DFT results

## δ′-NbN (space group P63/mmc)
r²SCAN-L results
density of states within about 0.2 eV of the Fermi energy: 0.193 states/eV per atom
mean Fermi velocity ⟨v_F⟩: 4.228 10⁵ m/s

## Nb8V (space group I4/mmm)
LDA results
density of states within about 0.2 eV of the Fermi energy: 1.478 states/eV per atom

## B1 Cu1 Ti1 (space group P-3m1, no. 164), (0001) plane strained biaxially by -1.5%
MS-PBEl results
remark: doubtful: the average over energy may be far from the value at the Fermi level itself, and can even change the other way
density of states within about 0.2 eV of the Fermi energy: 0.501 states/eV per atom

## MoRu5 (space group Cmmm), +2% biaxial strain in the (001) plane
WC results
density of states within about 0.2 eV of the Fermi energy: 1.100 states/eV per atom

## Pd8 Zr1 (space group I4/mmm, no. 139)
r²SCAN results
density of states within about 0.2 eV of the Fermi energy: 0.865 states/eV per atom
shear modulus (VRH average): 58.48 GPa
E_VRH: 158.4 GPa
c11: 285.5 GPa
c12: 102.9 GPa
c13: 159.0 GPa

## Pt5Au (space group P-62m), on the lattice of Pt5Cu
LDA results
density of states within about 0.2 eV of the Fermi energy: 1.603 states/eV per atom

## Au5 Ir4 (space group I4/mmm, no. 139), same cell size and shape as Ir4Pd5
r²SCAN results
density of states within about 0.2 eV of the Fermi energy: 0.671 states/eV per atom

## Fe2Pd3Ni3 (space group Pmmm), -1% biaxial strain in the (001) plane
HSE results
density of states within about 0.2 eV of the Fermi energy: 0.260 states/eV per atom
spin polarisation in the vicinity of the Fermi level: -27.23 %
largest single-site spin moment (m_max): 3.647 Bohr magnetons